MS2 predicts that KTaS3 (R3m) has a conduction-band effective mass of 0.47 m₀.